DFT results

tetragonal AgGaSi2As4 [I-4] by HSE06 with spin-orbit coupling -> calculated E_gap 0.82 eV
monoclinic CuPd4O5 [C2/c] by r2SCAN+U -> shear modulus μ 40 GPa, elastic modulus 112 GPa
trigonal CaBi2O6 [P-31m] by r²SCAN -> K0 91 GPa
LiNb2Pd [P4/nmm], spin-orbit: if heavy by linear response in r2SCAN -> electron-phonon coupling parameter λel-ph 0.69
rhombohedral NdNiAl4Ge2(0001) surface [R-3m], non-spin-polarized by r²SCAN -> surface energy σ 1.50 J/m²
triclinic Mn6Ti5Ge7O30 [P-1] by r2SCAN+U -> theoretical density 4.79 g/cm³, decomposition energy (negative if stable) 27 meV atom⁻¹
orthorhombic LaSiSb [Cmcm] by r²SCAN -> heat of formation -0.83 eV atom⁻¹
monoclinic Si2TeS3(001) surface [P21] by r2SCAN+rVV10 -> surface energy σ 0.11 J/m²